Calculated properties

With harmonic transition-state theory on rev-vdW-DF2, we obtain for the reaction Ir(CH2CHCH2)3* → Ir(CH2CHCH2)2(CH2CHCH)* + H* on Ir(111) precovered with 7.4 O per nm² (1.61 nm² cell) (remark: this method missed its lab check on clean surfaces' barriers; the barrier may be too low, as DFT didn't follow the whole path; any barrier to entering the layer is left out; may be too fast, as any rise to the separated fragments isn't counted) a log10 of the reactive sticking coefficient at 300 °C, neglecting site blocking by the layer of -0.8.